Calculated properties

BaCa2P2 [P-3m1]; HSE06; theoretical band gap 2.17 eV
Ti4Cr2Ge5 [Ibam]; r2SCAN; net magnetic moment 0.00 μB/atom
YPtBi [F-43m, no. 216]; r2SCAN; net magnetic moment 0.00 μB/atom
Hf3ZnO [Pm-3m, no. 221]; r2SCAN; net magnetic moment 0.00 μB/atom
Ni2V4O9 [Cc, no. 9]; r2SCAN+U; largest atomic moment 1.64 μB; lead of parallel spins over the best other order -34 meV per magnetic atom
Fe5Ge [P4/mmm, no. 123]; r2SCAN; shear modulus 61 GPa; Young's modulus 162 GPa
Heusler Pd2MnAl [Fm-3m]; r2SCAN; bulk modulus 155 GPa
marcasite CrSb2; r2SCAN; shear modulus 46 GPa; Young's modulus 112 GPa